{"formula": "HfTi₂GeO₈", "sg": "Pm, monoclinic", "xc": "SevenNet-0 (machine-learned potential)", "cell volume per atom [Å³/atom]": 17.7}